DFT results

bare Cu(111), reaction [C4H9S]* + Hf(MeCp)2Me2 → Me* + [C4H9S]Hf(MeCp)2Me (Hf(MeCp)2Me2 = dimethylbis(methylcyclopentadienyl)hafnium) at a full inhibitor layer of butanethiol (bound by BuSH → C4H9S* + ½ H2; 6.1 per nm²), less one molecule per cell,, 1.48 nm² cell by rev-vdW-DF2//r2SCAN+rVV10 (remark: not checked against measurements; an inhibitor lifts off the surface, over an unknown barrier; from a constrained structure, not a true saddle) → E_TS − E(separated reactants) 3.53 eV, barrier height measured from the adsorbed state 4.08 eV